Hf4ZrSe10, sheet, +1.5% biaxial strain in its plane by PBEsol -> computed E_g (direct) 1.255 eV
Co5AgAl6 in Cmmm by r²SCAN -> V/N 12.2 Å³/atom
NbMoAs4 in No. 10, sheared by +0.75% between the [010] and [001] axes by r²SCAN -> DOS within ~0.4 eV of E_F 0.337 states/eV per atom, elastic strain energy 0.363 meV per atom, τ_shear 0.885 GPa
Zn8S5Se2Te in No. 156, (0001) biaxial strain, ε_∥ = +1.5%, ε_⊥ = 0 by PET-OMAD-S (machine-learned potential) -> elastic strain energy 4.571 meV per atom, mean in-plane stress (negative in compression) 2.239 GPa
NaIn2Br3 in No. 15, C2 ordering, 56% unlike pairs by HSE06 -> computed band-gap energy 2.41 eV
AlSF in P21/m by HSE06+D3(BJ) -> computed band-gap energy 5.31 eV
CuGa2PS2 in No. 119, uniaxial strain ε = +1.5% along [001] by HSE06 -> computed band-gap energy 1.61 eV
CaZrSeO6 in No. 149 by PBEsol -> electron band mass 0.55 m₀
Cs2NiBrCl5 in No. 107, +2.4% biaxial strain parallel to (001) by PBEsol -> V/N 29.6 Å³/atom
Cr2Te2BrI in No. 25, treated as non-magnetic by MS0 (remark: doubtful: it includes the strain energy of another functional's geometry) -> ΔE vs. ferromagnetic start 2064 meV per Cr atom
Ti2Rh2In in No. 127 by LDA -> computed band-gap energy 0.00 eV
ordered Zr0.5Ti0.5N in No. 12 by LDA (remark: doubtful: it includes the strain energy of another functional's geometry) -> ΔE vs. C2 order -14.13 meV per atom